First-principles data

formula; space group; theory; average volume per atom [A^3/atom]
AsGaInN; P3m1; PET-OMat-S (machine-learned potential); 19.5